{"formula": "TiVF6", "sg": "Fm-3m", "xc": "r2SCAN", "formation energy [eV/atom]": -3.51}
{"formula": "triclinic Cr2 O7 V2", "sg": "#2", "xc": "r²SCAN+U fit to orders", "width of the magnon spectrum from mapping the energies of magnetic orders onto a spin model [meV]": 156, "Curie-Weiss temperature from energy mapping [K]": 96, "mean-field TC from exchange constants fitted to the energies of magnetic configurations [K]": 211, "spin stiffness D (fit to magnetic orderings) [meV Å²]": 73}
{"formula": "triclinic Ag1 Mg2 O8 P2", "sg": "#2", "xc": "HSE06", "theoretical smallest direct band-gap energy Eg,dir [eV]": 2.33}
{"formula": "tetragonal Ca1 O5 U1 Zn1", "sg": "#139", "xc": "r2SCAN", "mass density [g/cc]": 5.69, "energy above the lowest-energy combination of other phases [meV atom⁻¹]": 264, "cohesive energy of the solid [eV/atom]": 5.66}